crystal, symmetry, method, remark, result
InSn, "P6₃/mmc, no. 194", MACE-MPA-0 (machine-learned potential), doubtful, relative energy vs. the C2/m polymorph 79.50 meV per atom
In3Cu5O4, Cm, MACE-MPA-0 (machine-learned potential), -, lowest optical-branch frequency at the BZ center (negative for an imaginary mode) -82.39 cm-1